Calculated properties

## AlN (space group P63mc), ordered alloy with B on 1 of 4 Al sites, wurtzite structure, neutral Al3BN4 cell of symmetry P3m1, B fills whole (0001) planes, in tension along [0001], other stresses relaxed
r2SCAN results
d(Al–N) of the most stretched bond at tensile strain ε = 12.5%: 2.153 angstrom
d(Al–N) of the most stretched bond at tensile strain ε = 15%: 2.253 angstrom
d(Al–N) of the most stretched bond at tensile strain ε = 17.5%: 2.371 angstrom
d(Al–N) of the most stretched bond at tensile strain ε = 20%: 2.532 angstrom